First-principles data

Compound	Symmetry	Case	Functional	Remark	IP [eV]
TlOCl	Pmmn	sheet, 2 layers	HSEsol	-	8.40
RbCuO2 (1 0 0) surface	Cmcm	d_slab = 4.9 Å	DFT (LDA)	-	3.30
In5P2As2Sb (0 1 0) surface	Cm	d_slab = 6.5 Å	HISS	-	5.55
Hf2Pt2S3Se5	-	neutral selenium monovacancy (site 3 of 3) in a sheet, simulation box of 36 atoms	DFT-HSE06	doubtful	6.09
SnGeSi4 (1 0 0) surface	I-4m2	8.0 Å layer with hydrogen surface passivation	optPBE-vdW	-	4.67
TeSe (0 0 1) surface	P212121	d_slab = 5.6 Å	DFT-r2SCAN	-	4.74
AgZnGaSe3 (0 1 0) surface	Cm	d_slab = 6.0 Å	DFT-r2SCAN	-	5.85
MgCdTe2	C2/m	(010) surface, 8.4 Å film	MS-B86bl	-	4.76